Crystal, Space group, Case, Theory, Remark, Result
Cu2GeS3, Imm2, "point defect B_Ge, 1 in 5", DFT (LDA), doubtful: it includes the strain energy of another functional's geometry, substitutional energy -0.20 eV
AlNb2Ta, P4/mmm, "(110) face, 9.5 Å film", optPBE-vdW, -, calculated band gap 0.00 eV
NbTa2Hf2C5, I4/mmm, -, DFT-r2SCAN, -, density of states within about 0.2 eV of the Fermi energy 0.285 states/eV per atom
NiSe, P4_2/mnm, "(101) face, 9.3 Å film", DFT (LDA), doubtful: it includes the strain energy of another functional's geometry, E_surf 0.77 J/m^2